Computed values

r2SCAN run on B19 WIr, (100) face, 4.4 Å thick finished: mean NN distance = 2.585 angstrom, distance between the top and bottom atomic planes of the slab = 2.130 angstrom, smallest interatomic separation = 2.582 angstrom
GFN1-xTB (tight binding) run on Si3Ge in P-4m2 finished: ΔH_mix from the Fd-3m end members Ge and Si = -71.80 meV atom⁻¹
PBEsol run on γ-LiAlO2, (001) face, 6.3 Å thick finished: electron affinity (EA) = 2.53 eV
PBEsol run on orthorhombic ordered Zr0.5Ti0.5N in Pmmn finished: lattice parameter a = 3.099 angstrom, unit cell dimension b = 4.415 angstrom, unit cell dimension c = 6.209 angstrom
PET-OMat-S (machine-learned potential) run on rhombohedral TaNb2HfC3 in R3m, neutral hafnium vacancy (V(Hf)), supercell size: 28 atoms, reference: pure elements finished: E_form = 3.68 eV
PBE0@PBE run on GaInO3 in R-3, (0001) surface, 9.4 Å film finished: calculated direct gap Eg,dir = 4.210 eV [experiment: bulk GaInO3 (β-Ga2O3 type, C2/m): band gap = 3.3 eV (approximate)]
PBEsol run on orthorhombic HfZr2AlC4 in Pmmm, neutral zirconium antisite on the hafnium site (Zr(Hf)), supercell size: 32 atoms, reference: pure elements finished: E_form = 0.23 eV
r2SCAN run on 3R-TaS2 in R3m, sheet, 3 layers finished: DOS within ~0.2 eV of EF = 0.714 states/eV per atom
PET-OMat-S (machine-learned potential) run on rhombohedral RuCuAl4 in R-3m finished: V/N = 16.6 A^3/atom
PET-OMat-S+D3(BJ) (machine-learned potential) run on CuPt-type In0.5Al0.5P finished: V/N = 22.8 A^3/atom
MACE-MPA-0+D3(BJ) (machine-learned potential) run on orthorhombic In3As2P in Cmc2_1 finished: V/N = 27.7 A^3/atom
PBE run on trigonal ordered Hg0.5Zn0.5Te in P3m1, (11-20) face, 6.8 Å thick finished: IP = 5.34 eV
r2SCAN run on TaWMo2P4 in Amm2, S substituting for P (next to 3 Mo, 1 Ta and 2 W), 25% S finished: lattice parameter a = 3.251 angstrom, unit cell dimension b = 6.428 angstrom, unit cell dimension c = 11.31 angstrom, mean distance between the dopant and its 6 nearest neighbours = 2.474 angstrom, relative change in volume per atom = -0.072 %
PET-OMAD-S (machine-learned potential) run on tetragonal LaRhGe3 in I4mm finished: V/N = 19.3 A^3/atom
LDA run on trigonal HfSSe in P3m1, substitutional bromine impurity at the sulfur site (Br(S)), 1/9 substitution (remark: doubtful) finished: cell spin magnetic moment = 0.001 Bohr magnetons, largest on-site spin moment = 0.000 Bohr magnetons
AM05 run on monoclinic Fe4Ni in C2/m finished: DOS within ~0.2 eV of EF = 1.103 states/eV per atom, near-EF spin polarization = -22.09 %, largest on-site spin moment = 2.422 Bohr magnetons